Simulation summary

formula & symmetry & method & remark & formation energy [eV atom⁻¹] & lab value \\
\hline
SrPbCu2O2S2 & P3m1 & rVV10 & - & -1.14 & - \\
orthorhombic Ag1 La1 Se3 Sr1 & Cmcm & SevenNet-0 (machine-learned potential) & - & -1.59 & - \\
MgB2GeO6 & R-3 & PBEsol & - & -2.35 & - \\
orthorhombic Ga1 Mg1 Ru1 & Pmmm & r2SCAN-L & - & -0.24 & - \\
orthorhombic osmium tetraphosphide & C222$_{1}$ & TPSS & - & -0.31 & - \\
tetragonal Mg1 Sc1 Ti1 & P4/nmm & r2SCAN+rVV10 & - & 0.03 & - \\
cubic Al3 Ni5 & Im-3m & LDA & - & -0.57 & - \\
rhombohedral Hg1 S1 Te3 Zn3 & R3m & r2SCAN+D3(BJ)-ATM & - & -0.48 & - \\
trigonal Hf1 N3 Sc2 & P-3m1 & r2SCAN+SOC & - & -2.16 & - \\
monoclinic diindium pentatelluride & C2/m & LDA & doubtful: it includes the strain energy of another functional's geometry & -0.17 & In2Te5 (phase not stated): formation enthalpy -175.3 kJ/mol (298.15 K) \\
Sr2LaFeO6 & Fm-3m & r2SCAN & not the ground state & -2.59 & - \\
rhombohedral P1 Rb1 Sn1 & R3m & WC & - & -0.38 & - \\
rhombohedral Al4 As4 Cd1 S1 & R3m & PET-OMat-S (machine-learned potential) & - & -0.53 & - \\
cubic Ni1 Ru1 Sc1 Sn1 & F-43m & MS2 & - & -0.51 & - \\
trigonal C3 Mo2 Nb3 Ti1 & P3m1 & MACE-MPA-0 (machine-learned potential) & - & -0.43 & - \\
trigonal Au2 Ga1 Mg1 Zn1 & P3m1 & RPA@r2SCAN & - & -0.33 & - \\
tetragonal Au1 In3 Ta4 & P4/mmm & r2SCAN & - & 0.10 & - \\
rhombohedral Al2 In2 P1 Sb3 & R3m & MACE-MPA-0 (machine-learned potential) & - & -0.16 & - \\
tetragonal Ag3 Au1 Sc4 & P4/mmm & LDA & - & -0.48 & - \\
orthorhombic Ge2 O1 Sb2 & Cmc2$_{1}$ & HSE06 & - & -0.24 & - \\
trigonal Au1 Cu1 Ge2 Y2 & P3m1 & PBEsol & - & -0.81 & - \\
Sn2SeTe & Pmmn & SCAN & doubtful: it includes the strain energy of another functional's geometry & -0.22 & - \\
monoclinic Al4 S1 Se3 Te2 & C2 & r2SCAN & - & -0.70 & - \\
cubic In4 Ir1 Rh3 & Im-3m & r2SCAN & - & -0.42 & - \\